Compound	System	Theory	Remark	Site-projected s spin magnetisation (PAW sphere) [electrons]	p component of the local spin magnetization in the PAW sphere [electrons]	Spin-up minus spin-down d occupation in the atom's PAW sphere [electrons]
non-crystalline InGaZnO4	In atom (neighbours O at 2.13, 2.14, 2.15, 2.16 and 2.25 Å; nearest metal In at 3.18 Å; 4.89 Å from the defect) at an O vacancy with one H 2.7 Å away (charge 0; as H on metal; the missing O was bonded to 1 In, 1 Ga and 1 Zn; the metals nearest to the vacant site are In at 2.0 Å, Zn at 2.1 Å, Zn at 2.3 Å, Zn at 3.1 Å and In at 3.2 Å)	HSE06 on r2SCAN geometries	a learned potential made the glass; the structure isn't a minimum in HSE06; it may ionize in a larger cell; this form is never the stable one in HSE06	0.009	0.003	0.001